First-principles data

With AM05, we obtain for CdCuO2 [P4/mmm, No. 123] a DOS within ~0.2 eV of E_F of 0.207 states/eV per atom and an average v_F of 5.769 10⁵ m/s.

Calculations on FeCoPd [P3m1, No. 156] (uniaxial strain ∥ [0001]: +1%) with PBEsol yield a DOS within ~0.2 eV of E_F of 1.206 states/eV per atom, an average v_F of 2.437 10⁵ m/s, a spin polarization ratio near the Fermi energy of -71.69 %, a largest local spin magnetic moment μ_spin of 2.688 μB, an E(ε) − E(0) of 0.828 meV per atom and an axial stress under uniaxial loading (tensile positive) of 2.060 GPa.

Calculations on rock salt cerium monoxide with revPBE (remark: doubtful) yield a DOS within ~0.2 eV of E_F of 3.096 states/eV per atom.

Calculations on rock salt zinc sulfide [Fm-3m, No. 225] with rev-vdW-DF2 (remark: doubtful) yield a DOS within ~0.2 eV of E_F of 0.133 states/eV per atom.

Calculations on ordered Ta0.25Nb0.75N [Pm, No. 6] (uniaxial strain ∥ [010]: +1%) with PBE yield a DOS within ~0.2 eV of E_F of 0.294 states/eV per atom.

Calculations on HfCrCN [P3m1, No. 156] with PW91 yield a DOS within ~0.2 eV of E_F of 0.410 states/eV per atom and an average v_F of 3.068 10⁵ m/s.

Calculations on Si2CGe [P3m1, No. 156] with r2SCAN yield a DOS within ~0.2 eV of E_F of 0.162 states/eV per atom.

Calculations on V2RuCoSi2 [R-3m, No. 166] (biaxially strained by -1.5% in the (0001) plane) with PBE yield a DOS within ~0.2 eV of E_F of 0.893 states/eV per atom.

With WC, we obtain for TiNbCo6 [P4/mmm] (+1.5% biaxial strain in the (001) plane) a DOS within ~0.2 eV of E_F of 1.145 states/eV per atom.

Calculations on BiNbSe4 [P-6m2] (-2.4% biaxial strain in the (0001) plane) with PBE+D3(BJ) yield a DOS within ~0.2 eV of E_F of 0.835 states/eV per atom, an E(ε) − E(0) of 9.505 meV per atom and a ⟨σ_∥⟩ (tension positive) of -2.829 GPa.

With PBE, we obtain for rock salt titanium nitride a DOS within ~0.2 eV of E_F of 0.421 states/eV per atom, an average v_F of 7.090 10⁵ m/s, a Voigt–Reuss–Hill shear modulus of 183.6 GPa, a VRH Young's modulus of 451.6 GPa, a stiffness matrix element C11 of 577.7 GPa and a stiffness matrix element C12 of 129.4 GPa. When it is measured, the shear modulus is 176.2 GPa, the Young's modulus is 350 GPa, the C11 is 631 GPa (cubic) and the C12 is 165 GPa (cubic).

Calculations on PtNi3Si4 [R3, No. 146] with AM05 yield a DOS within ~0.2 eV of E_F of 0.385 states/eV per atom.

With r2SCAN, we obtain for body-centered cubic titanium a DOS within ~0.2 eV of E_F of 2.215 states/eV per atom and an average v_F of 3.026 10⁵ m/s.

Calculations on NbWSSe3 [P3m1, No. 156] with r2SCAN yield a DOS within ~0.2 eV of E_F of 0.478 states/eV per atom.

Calculations on Ta2PbSiGe4 [P-42m, No. 111] (biaxially strained by -2% in the (001) plane) with r2SCAN yield a DOS within ~0.2 eV of E_F of 0.630 states/eV per atom.

Calculations on full-Heusler Co2MnSi (+4.5% [110]/[001] shear strain) with WC yield a DOS within ~0.2 eV of E_F of 0.303 states/eV per atom, an average v_F of 5.137 10⁵ m/s, a spin polarization ratio near the Fermi energy of 98.05 % and a largest local spin magnetic moment μ_spin of 2.842 μB. In the lab, unstrained Co2MnSi (L21, Fm-3m) shows an ordered moment of 3.6 μB (for Mn).